First-principles data

C substituting for Si at the Σ3 (112)[1-10] symmetric tilt boundary in fluorite CoSi2, Si-site substitution, d = 2.6 Å from the GB plane, GB area per solute 1.04 nm² by r²SCAN (remark: not checked against measurements) => E_seg vs. substitutional solute in bulk CoSi2 (E_seg < 0: segregation favored) -0.81 eV